Computed values

- tetragonal Ta<sub>4</sub>GaAl in P4/mcc, #124: DFT-r2SCAN plasma frequency 3.65 eV, rms Fermi velocity 4.04 ×10⁵ m/s, resistivity times mean free path 15.3 ×10⁻¹⁶ Ω m², lowest plasma frequency 3.00 eV, highest plasma frequency 4.69 eV, resistivity times mean free path along best axis 9.82 ×10⁻¹⁶ Ω m²